At the r2SCAN+U level, AgNi2GaF8 (space group Cmmm) shows an electron effective mass of 0.50 mₑ.